- H/Si(110) (initially one H atop each surface Si) with 1.6 × 10¹⁴ cm⁻² of added HF, recoil ejection of SiHF2 from the surface, kick along the outward normal to the group SiHF2 as a whole, which has 1 Si-Si bond to the surface and whose Si lies 0.91 Å below the highest atom, 1.25 nm² cell at 0 K, one trajectory after a recoil of 4.869 eV: r2SCAN molecular dynamics potential energy gained by the system at time 14.8 fs 0.65 eV, potential energy gained by the system at time 29.8 fs 1.42 eV, potential energy gained by the system at time 47.8 fs 2.23 eV, potential energy gained by the system at time 70.3 fs 3.11 eV, potential energy gained by the system at time 103.3 fs 4.07 eV
- the reaction SiH3Cl* → SiH2Cl* + H* on Ni-terminated δ-Ni2Si(100) (axes b < a < c) precovered with 2.9 PF3 per nm², 1.05 nm² cell: r2SCAN+rVV10//rev-vdW-DF2 (remark: not checked against measurements; an adsorbed state may be short-lived; it may split as it lands; the layer rearranges into a higher form than its reference, and a lower one may exist) reaction energy at infinite separation of the adsorbed species -0.49 eV
- reaction Mo(N(CH3)2)4* → Mo(N(CH3)2)3* + N(CH3)2* on Si-terminated tetragonal MoSi2(112) precovered with 19.4 Mo per nm², 1.65 nm² cell: r2SCAN+rVV10//rev-vdW-DF2 (remark: the same calculation in rev-vdW-DF2 missed its lab check on clean surfaces' barriers) activation energy from the adsorbed reactant 0.31 eV, apparent activation barrier, referenced to the gas-phase reactant -5.39 eV
- bare NiAl(110), ordered monolayer of the phosphonic acid C6H7O3P (R-PO(OH)2 → RPO3* + H2, R = phenyl), 4.33 molecules per nm², 2 per cell: rev-vdW-DF2 avg. no. of bonds to substrate 4 per molecule, mean bond length between adsorbate O and surface Al 1.91 Å, mean bond length between adsorbate O and surface Ni 2.12 Å
- B2H6/a-HfO2 (6.7 F nm⁻²), coverage 0.84 per nm², intact: rev-vdW-DF2//r2SCAN+rVV10 (remark: not checked against measurements; one small patch, and a learned potential made the glass; the surface is metastable, as it has a lower form) ΔE_ads (negative means binding) -0.45 eV
- amorphous mixed oxide of indium, gallium and zinc in the atomic proportions 5:1:3, nearest metal to an H on metal at an O vacancy holding one H (charge -1; with two electrons trapped on metals): r2SCAN ΔSCF (remark: not checked against measurements; a learned potential made the glass; without the cell's charged background, about 0.2 eV higher per unit of positive charge; most sites may ionize in a larger cell; most sites are probably less stable than at charge +1) Zn 2p core-level binding energy shift relative to the Zn average in the defect-free film, averaged over the 7 sites bonded to 3 O and 1 H -0.02 eV, Zn 2p core-level binding energy shift relative to the Zn average in the defect-free film, averaged over the 3 sites bonded to 4 O and 1 H -0.37 eV
- non-crystalline Zn2SiO4, reaction Zn-O + H2 → Zn-H + H-O of one molecule with one Zn-O bond, at one 1.94 Å bond picked as typical, with the attacked Zn bonded to 4 O, and the leaving O to 1 Si and 2 Zn at angles of 101° and 134° to the bond: PBE0-D3(BJ) on r2SCAN+rVV10 geometries (remark: a learned potential made the glass) computed band gap at Γ of the host cell before the molecule is added 4.84 eV, computed Γ-point electronic gap of the cell in the initial state (molecule in place, not yet reacted) 4.93 eV
- amorphous InGaO_x (In/Ga = 3/1), O vacancy with one H 2.6 Å away (charge 0; as H on metal; the missing O was bonded to 2 In and 1 Ga; the metals nearest to the vacant site are Ga at 1.9 Å, In at 2.3 Å, In at 2.3 Å, Ga at 3.0 Å and In at 3.4 Å): r²SCAN (remark: not checked against measurements; a learned potential made the glass; this form is never the stable one in HSE06) RMS field spread σB of the whole In, Ga and H EPR hyperfine pattern about its center of gravity 90.8 mT, standard deviation of the full EPR spectrum due to In, Ga and H hyperfine splittings excluding the largest-contributing nucleus 27.5 mT, normalized participation ratio of the spin density (~180-atom cell) 0.032
- sapphire (aluminium oxide), Zn–Mg defect pair (Zn_Al–Mg_Al), in its lowest form at each charge: r²SCAN (remark: not checked against measurements) Ω_rel at q = 0 8.1 Å3
- bond-breaking step that turns adsorbed Hf(NH2)F3 into adsorbed Hf(NH2)F2 plus fluorine adatom on Hf/N-terminated HfN(100): RPBE//rev-vdW-DF2 activation energy from the adsorbed reactant 1.03 eV
- HCOOH adsorbed at the bare TiN(111) surface terminated by Ti atoms, coverage 1.08 per nm², intact: r2SCAN+rVV10 (remark: the slab's magnetism is unchecked; the slab's magnetism is probably much exaggerated; at best metastable, as a reacted form is lower in r2SCAN+rVV10) adsorbate charge state from Bader charge analysis (net charge, electron gain negative) -1.31 e, adsorption-induced work function change -0.77 eV, modulus of the adsorbate's Hirshfeld-projected spin magnetic moment 0.07 μ_B
- the reaction WCl5* → WCl4* + Cl* on Si-terminated tetragonal WSi2(112) precovered with 4.8 CH3 per nm², 1.24 nm² cell: optB88-vdW//rev-vdW-DF2 (remark: the same calculation in rev-vdW-DF2 missed its lab check on clean surfaces' barriers; the surface itself rearranges; the layer rearranges into a higher form than its reference, and a lower one may exist; getting through the layer probably has a higher barrier; it binds differently on the clean surface) change in transition-state energy from the clean surface, with both energies relative to the gas 2.72 eV
- La:HfO2 in the antipolar Pbca phase, 12.5 cation% La, with compensating V_O on 3.12% of O sites, clamped to the polar phase's (001) plane at -2% biaxial strain, in its own lowest orientation, one quasi-random Hf28La4O62 cell: r²SCAN (remark: not checked against measurements; the polar phase is strongly distorted) energy relative to the polar o-phase (Pca2_1) film -29.5 meV per formula unit
- dissociation of adsorbed Al(CH3)Cl into adsorbed AlCl and CH3 on the Al-terminated (110) surface of D0₂₃ ZrAl3: r2SCAN+rVV10//rev-vdW-DF2 (remark: this method puts whole depositions too far uphill) reaction energy at infinite separation of the adsorbed species 0.41 eV
- amorphous GaZnO_x (Ga/Zn = 1/5), O atom (bonded to 4 Zn; 2.69 Å from the defect) at an O vacancy with one H 2.1 Å away (charge -1; as H on metal; the missing O was bonded to 1 Ga and 2 Zn; the metals nearest to the vacant site are Ga at 1.4 Å, Zn at 1.7 Å, Zn at 1.7 Å, Zn at 2.9 Å and Ga at 3.2 Å): r²SCAN (remark: not checked against measurements; a learned potential made the glass; metals trap two of the electrons, and in HSE06 such forms are almost never as stable as charge +1; without the cell's charged background, about 0.2 eV higher per unit of positive charge; with the core hole its sign may differ) initial-state O 1s binding energy relative to the average for oxygen in the defect-free film -0.29 eV, defect-induced initial-state shift in the O 1s binding energy of the same atom -0.17 eV
- α-cristobalite SiO2(101) surface with 4.9 single silanol groups per nm², Ga atom (bonded to 4 Cl) of intact adsorbed Ga2Cl6, coverage 0.61 per nm²: r2SCAN+rVV10 (remark: partly dissociated, with a bond stretched by over 18%) smallest bond length d(Ga–Cl) 2.12 Å, maximum bond distance r_max(Ga–Cl) 2.37 Å, Δz above the uppermost heavy atom of the adsorbate-free surface 2.6 Å
- SiC (space group F-43m), Ni on Si's site at the Si core of the 90° Shockley partial, Burgers vector 1/6⟨112⟩, line along ⟨110⟩, glide plane (111), core structure: glide set, with the double-period reconstruction, one defect per 12.3 Å of line: HSE06 on r2SCAN geometries (remark: not checked against measurements) equilibrium charge state q at the dislocation core for EF = E_VBM + Eg/2 0.00 e, most stable charge state in the bulk with the Fermi level at mid-gap -1 e, +2/0 charge-state transition energy at the dislocation core, referenced to the bulk valence band edge 0.96 eV, 0/-1 charge-state transition energy at the dislocation core, referenced to the bulk valence band edge 1.61 eV, charge transition level ε(+2/+1) in the bulk, relative to the VBM 0.06 eV, charge transition level ε(+1/0) in the bulk, relative to the VBM 0.50 eV
- oxidation of the Ge–H bond in GeH3-H by H2SO5 in aqueous solution, 3 further explicit waters, etchant at 1 mol/L, its parts already together, one-step oxidation: LC-ωPBE-D3(BJ)/SMD//B3LYP-D4 (remark: this method missed its lab check; B3LYP-D4 and ωB97M-V disagree, so the saddle may be misplaced; ωB97M-V's barriers for Ge and SiGe are far above those from measured etch rates) Gibbs energy of activation at 25 °C taken as the largest increase from the reactants or any preceding minimum 147.0 kJ/mol, log10(k_Eyring/s⁻¹) per bond at 25 °C with 1 mol/L pre-associated etchant -13.0
- pristine Mo(110) slab, band of the Mo-O stretch of O bonded to C and Mo (one mode per cell) at the reacting site after the step W(CO)6 → W(CO)5* + CO*, 1.1 nm² cell: PBEsol (remark: such values missed their lab check in r2SCAN+rVV10; the product may have lower forms) harm. freq. 365 1/cm
- amorphous In-Ga-Zn oxide (In:Ga:Zn = 1:2:1), O atom (bonded to 1 In and 2 Ga; 3.41 Å from the defect) at interstitial H (charge -1; as a hydroxyl; nearest metals Zn at 2.3 Å, Zn at 2.4 Å, Ga at 2.6 Å, Zn at 2.8 Å and Ga at 3.1 Å): r²SCAN (remark: such values missed their lab check; a learned potential made the glass; metals trap two of the electrons, and in HSE06 such forms are almost never as stable as charge +1) oxygen-17 quadrupolar coupling C_Q 6.07 MHz, η (EFG) 0.59
- amorphous InGaZnO4 with 6.9 OH per nm², reaction O-H* + O-ZnEt* → (O)2Zn* + C2H6 (later ligand exchange; following O-H* + ZnEt2 → O-ZnEt* + C2H6; the grafted Zn is bonded to two O of the surface), 1.16 nm² cell: HSE06-D3(BJ)//r2SCAN+rVV10 (remark: not checked against measurements; one patch of a glass that a learned potential made) reaction energy including product desorption, at the best site found 0.64 eV
- aqueous Si–N cleavage of the Si(OH)2F-NHSiH3 cluster model of SiN_x with water as the reactant and NH3 as the promoter, 3 further explicit waters, etchant at 1 mol/L, associative path: r2SCAN-D4/SMD//B3LYP-D4 (remark: this method missed its lab check) Gibbs free energy of association of the separated reactants into the reactant complex at 25 °C -1.9 kJ/mol, ΔG‡(TS1) vs. separated reactants (Si–O formation + H transfer, 25 °C) 32.6 kJ/mol, Gibbs free energy of the first intermediate (adduct) relative to the separated reactants at 25 °C 7.3 kJ/mol, ΔG‡(TS2, H transfer) measured from the separated reactants at 25 °C 13.9 kJ/mol, Gibbs free energy of the second intermediate (adduct) relative to the separated reactants at 25 °C 3.1 kJ/mol, free energy at 25 °C of the third activated complex (cleavage of the Si-N bond) with the separated reactants taken as zero 7.7 kJ/mol
- initially adsorbate-free W(110) slab with O added at an areal density of 4.7 nm⁻², recoil ejection of WO from the surface, kick along the outward normal to the group WO as a whole with ligands that it shared with its neighbours, which has 10 W-W, 1 W-O and 2 O-W bonds to the surface and whose W lies 1.15 Å below the highest atom, 0.85 nm² cell at 0 K, one trajectory after a recoil of 16.07 eV, the departing fragment being the kicked atoms with any ligands that hung on them, less any that have broken away: r2SCAN molecular dynamics sphere-integrated spin magnetization of the escaping fragment at 14.51 fs 0.00 μ_B, sphere-integrated spin magnetization of the escaping fragment at 29.15 fs 0.00 μ_B, sphere-integrated spin magnetization of the escaping fragment at 44.85 fs 1.31 μ_B, sphere-integrated spin magnetization of the escaping fragment at 62.08 fs 2.72 μ_B, sphere-integrated spin magnetization of the escaping fragment at 80.08 fs 2.99 μ_B, sphere-integrated spin magnetization of the escaping fragment at 104.08 fs 3.02 μ_B
- gas-phase protonolysis TS for Rh(CH2CHCH2)3 + CH3SH → Rh(CH2CHCH2)2(CH3S) + CH3CHCH2, singlet path: ωB97X-D3(BJ) absolute frequency of the imaginary mode 1236 1/cm, net charge of the first reactant fragment from Hirshfeld population analysis 0.00 e
- amorphous TiSi2O6, one HCl molecule, at one cell's bottleneck, in a ring of 1 Ti, 7 Si and 8 O atoms, centred 1.75 Å from the nearest atom of the undisturbed glass, closest contact H to O 1.73 Å: rev-vdW-DF2 on r2SCAN+rVV10 geometries (remark: not checked against measurements; a learned potential made the glass; for the intact gas, which may also react with the glass) gas permeation barrier, taken as the maximum insertion energy along the easiest path through the glass with respect to the free gas 1.43 eV, migration barrier from the lowest-energy site to the highest saddle point on the most favorable path through the glass 1.92 eV
- adlayer of MoCp on Si-terminated Mo5Si3(110), 1.01 nm² cell: rev-vdW-DF2 (remark: a forced packing, past saturation) WF at 5.0 per nm² 4.36 eV, adsorbate Bader charge, averaged over the adlayer, at 5.0 adsorbates/nm² 0.10 e
- non-crystalline Hf2Si2O5N2, reaction Si-O + HBr → Si-Br + H-O of one molecule with one Si-O bond, lowest found in a search over such bonds: rev-vdW-DF2 on r2SCAN+rVV10 geometries (remark: barely checked against measurements; a learned potential made the glass; probably about 0.2 eV too low, to judge by coupled cluster on molecules; the search is unsure in glasses with a metal; the molecule may have easier ways to react; the attacked bond doesn't fully break) TS energy (relative to the isolated molecule and bare glass) 0.99 eV
- an O vacancy with added 2 F near the interface of orthorhombic HfO2(100) on amorphous SiO2, 0.3 Å into the orthorhombic HfO2 from interface 1: HSE06 (remark: one site in one model; shallow levels aren't counted) stable charge state with the Fermi level at the VBM of orthorhombic HfO2 2 e, favored charge state at EF = EC of orthorhombic HfO2 0.00 e
- antipolar orthorhombic (Pbca) HfO2 with Cr on 12.5% of the cation sites and compensating vacancies on 3.12% of the O sites, stress-free, one quasi-random Hf28Cr4O62 cell: LDA (remark: not checked against measurements) total energy difference with respect to the polar Pca2_1 polymorph -12.1 meV per formula unit
- amorphous mixed oxide of indium, gallium and zinc in the atomic proportions 2:1:3, Zn atom (neighbours O at 1.98, 1.99 and 2.00 Å; H at 1.61 Å; nearest metal Zn at 2.71 Å; 1.61 Å from the defect) at interstitial H (charge -1; as H on metal; nearest metals Zn at 1.6 Å, In at 1.9 Å, In at 3.1 Å, In at 3.3 Å and Zn at 3.5 Å): LAK ΔSCF on r2SCAN geometries (remark: not checked against measurements; a learned potential made the glass; usually not the lowest form at this charge; without the cell's charged background, about 0.2 eV higher per unit of positive charge) EB(Zn 2p) − ⟨EB(Zn 2p, defect-free film)⟩ 0.09 eV
- rutile SnO2 (space group P42/mnm), Os on Sn's site, in its lowest form at each charge: DD-r2SCAN (remark: the supercell may bias an open shell's anisotropy; not checked against measurements) formation energy sensitivity to equibiaxial tensile strain in the (001) plane for the defect with charge 0, ∂E_form/∂ε 87 meV/%, slope of defect formation energy vs. axial tensile strain, uniaxial stress in the [100] direction, q = 0 17 meV/%
- beta-trisilicon tetranitride (space group P6_3/m, #176), Bi substitutional on Si, charge -1, Bi relaxed off the site, like an interstitial beside a vacancy, no free-carrier scattering, 1e20 defects/cm³: PBEsol (partly with r2SCAN force constants) + T-matrix and Boltzmann transport (remark: the same calculation in r2SCAN missed its lab check on dopants that give free carriers; the defect's scattering is probably a little low; this method makes the pure crystal's conductivity far too high) mean phonon relaxation rate due to defect scattering at 2 THz 66 ns⁻¹, mean phonon relaxation rate due to defect scattering at 3 THz 93 ns⁻¹, mean phonon relaxation rate due to defect scattering at 4 THz 200 ns⁻¹, mean phonon relaxation rate due to defect scattering at 6 THz 160 ns⁻¹, mean phonon relaxation rate due to defect scattering at 8 THz 210 ns⁻¹, mean phonon relaxation rate due to defect scattering at 12 THz 170 ns⁻¹